First-principles data

Calculations on F_O–Vac_Si in α-quartz SiO2 (C1-symmetric defect with net charge -2) with PBEsol at r2SCAN's lattice yield a fluorine–silicon bond distance in the defect center of 1.575 Å. With PBEsol at r2SCAN's lattice, we obtain for Bi_Si–F_i in Si (q = 0, C3v) a F–Si bond length at the defect (64-site supercell, single k-point) of 1.746 Å.